{"compound": "hexagonal Pd2Ge", "space_group": "P-62m", "method": "r2SCAN", "a-axis resistivity at 300 K [micro-ohm cm]": 18, "c-axis resistivity at 300 K [micro-ohm cm]": 14}
{"compound": "ordered InSb0.75As0.25", "space_group": "No. 215", "system": "temp. 300 K", "method": "r2SCAN+rVV10", "lattice component of thermal conductivity (κl) [W/m·K]": 11, "monoisotopic lattice thermal conductivity [W/m·K]": 11, "lattice thermal conductivity at a crystallite size of 100 nm [W/m·K]": 4.4, "lattice contribution to the thermal diffusivity [mm²/s]": 9.3, "isochoric heat capacity Cv [MJ/(m³ K)]": 1.21, "heat-capacity-weighted phonon–phonon linewidth in per cent of frequency": 1.2}
{"compound": "Ag2HgSnSe3S", "space_group": "No. 8", "system": "CB electrons", "method": "r2SCAN + spin-orbit coupling", "remark": "The undoped crystal's own electrons and holes change the coefficient by 10 μV/K or more up to 10¹⁸ per cm³ at 600 K and up to 10¹⁹ at 900 K, and the second set's often at heavier doping and lower temperature too. Those values hang on the gap, and on giving electrons and holes the same relaxation time. r2SCAN usually makes a gap too narrow. HSE06 gives these bands a gap of 0.57 eV", "maximum PF/τ at 300 K [×10¹⁰ W/(m K² s)]": 0.90, "maximum PF/τ at 600 K [×10¹⁰ W/(m K² s)]": 2.7, "maximum PF/τ at 900 K [×10¹⁰ W/(m K² s)]": 7.3}
{"compound": "Y2OS2", "space_group": "P21/c", "method": "r2SCAN", "vibrational free energy at 50 K [meV per atom]": 44, "vibrational free energy at 100 K [meV per atom]": 42, "vibrational free energy at 200 K [meV per atom]": 29, "vibrational free energy at 298 K [meV per atom]": 7, "vibrational free energy at 600 K [meV per atom]": -103, "vibrational free energy at 1000 K [meV per atom]": -306}
{"compound": "Y2Mg2Ru", "space_group": "No. 139", "method": "r2SCAN", "intraband plasma frequency Ωp [eV]": 4.5, "Fermi velocity vF (rms) [×10⁶ m/s]": 0.64, "Allen–Dynes logarithmically averaged phonon energy [meV]": 16, "α²F(ω)/ω-weighted RMS phonon energy [meV]": 19, "Eliashberg function moment 2∫ω α²F(ω) dω [meV²]": 81, "energy below which phonons contribute 50% of the EPC constant λ [meV]": 17}
{"compound": "SrCuSb", "space_group": "No. 194", "system": "CB electrons", "method": "HSE06 + spin-orbit coupling", "S at carrier concentration 1e+18 cm⁻³ and T = 600 K [uV/K]": 72, "S at carrier concentration 1e+19 cm⁻³ and T = 600 K [uV/K]": -185, "S at carrier concentration 1e+20 cm⁻³ and T = 600 K [uV/K]": -328, "S at carrier concentration 1e+21 cm⁻³ and T = 600 K [uV/K]": -155}
{"compound": "NbP2O7", "space_group": "P21", "method": "r2SCAN", "constant-volume specific heat capacity at 298 K [J/(g K)]": 0.589}
{"compound": "Sr2SnO4 (strontium orthostannate)", "space_group": "No. 138", "method": "r2SCAN", "centre wavenumber of the strongest Raman band [cm-1]": 573, "integrated intensity of the strongest Raman line as a percentage of the total": 59, "absolute Raman scattering efficiency of the strongest line [×10⁻⁹ per cm per sr]": 120, "Raman scattering efficiency integrated over the whole spectrum [×10⁻⁹ per cm per sr]": 200, "average electronic contribution to the dielectric constant": 3.63}